According to RPBE, Mg impurity at the Σ7 (321)[-111] symmetric tilt grain boundary of face-centered cubic Rh (solute coverage of one atom per 0.81 nm²) (remark: only its sign in r2SCAN was checked against measurements) has a Rice-Wang change in work of separation per solute atom, solute at its most stable site on either fracture surface (negative if embrittling) of -0.78 eV.

At the r²SCAN level, niobium segregated at the Ru(0001)∥O-terminated α-quartz SiO2(0001) coincidence interface (0.82 nm² of interface per solute atom, surface cell ratio 13:4, relative rotation 13.9°, residual SiO2 strain -0.9% / -0.9%) (remark: this method missed its lab check; an idealized interface, with no sites tried inside the SiO2; may depend strongly on the coverage; the fracture surfaces are metastable; the bare oxygen-rich face may have a lower form) shows a Δ(2γ_int) per solute atom in the Rice-Wang model, solute on the Ru fracture surface (negative = embrittling) of 1.89 eV and a work of separation with solute minus that without, per area (solute on the Ru side of the fracture) of 0.37 J m-2.

According to GGA-PBEsol, fcc Cu Σ11 (332)[1-10] symmetric tilt grain boundary containing In solute (solute coverage of one atom per 1.20 nm²) (remark: only its sign in r2SCAN was checked against measurements) has a free-surface minus interface segregation energy per solute atom (Rice-Wang, negative = embrittling), with the solute at its as-cleaved surface site of -0.50 eV.

According to RPBE+D4, substitutional Ti on the Cu site at the coincidence-site-lattice interface between Al-terminated θ-CuAl2(001) and bilayer graphene (one solute atom in 1.08 nm², cells matched 3:20 at the surfaces, in-plane twist 15°, graphene strains 3.5% and -0.4%) (remark: the same calculation in r2SCAN missed its lab check; an idealized interface, with no sites tried inside the graphene; may depend strongly on the coverage; its dispersion energy is unsure; its electronic state is unsure) has a free-surface minus interface segregation energy per solute atom (Rice-Wang, negative = embrittling), with the solute on the CuAl2 fracture surface of -0.05 eV.

According to GGA-PBEsol, Mo at the coincidence interface of Cu(111) with Si-terminated 3C-SiC(111) (one solute atom per 0.72 nm², matched at 13:9 surface cells, rotated by 13.9°, SiC strained by -1.4% and -1.4%) (remark: the same calculation in r2SCAN missed its lab check; an idealized interface, with no sites tried inside the SiC; the conductor would break within itself first) has a Δ(2γ_int) per solute atom in the Rice-Wang model, solute on the Cu fracture surface (negative = embrittling) of 1.08 eV.

According to r²SCAN, Si_Al at the coincidence-site-lattice interface between Al-terminated θ-CuAl2(001) and N-terminated WC-type TaN(0001) (1.08 nm² of interface per solute atom, surface cell ratio 3:15, relative rotation 15°, residual TaN strain 0.1% / -3.7%) (remark: this method missed its lab check; an idealized interface, with no sites tried inside the TaN; may depend strongly on the coverage; the conductor would break within itself first; the fracture surfaces are metastable) has a free-surface minus interface segregation energy per solute atom (Rice-Wang, negative = embrittling), with the solute on the CuAl2 fracture surface of -0.14 eV and a change in work of separation per unit area, solute on the CuAl2 fracture surface of -0.02 J m-2.

According to GGA-PBEsol, Cu substituting for Sc at the Al3Sc(111)/Ta-terminated WC-type TaN(0001) coincidence interface (0.87 nm² of interface per solute atom, surface cell ratio 1:4, relative rotation 0°, residual TaN strain -1.6% / -1.6%) (remark: the same calculation in r2SCAN missed its lab check; an idealized interface, with no sites tried inside the TaN; the conductor would break within itself first) has a free-surface minus interface segregation energy per solute atom (Rice-Wang, negative = embrittling), with the solute on the Al3Sc fracture surface of 0.07 eV.

According to GGA-PBEsol, substitutional B at a Si site of the coincidence interface joining Si-terminated NiSi2(111) to O-terminated alpha-quartz SiO2(0001) (0.88 nm² of interface per solute atom, surface cell ratio 7:4, relative rotation 19.1°, residual SiO2 strain 2.4% / 2.4%) (remark: the same calculation in r2SCAN missed its lab check; an idealized interface, with no sites tried inside the SiO2; the partner has distorted; the conductor would break within itself first; the bare oxygen-rich face may have a lower form) has a free-surface minus interface segregation energy per solute atom (Rice-Wang, negative = embrittling), with the solute on the NiSi2 fracture surface of 0.25 eV.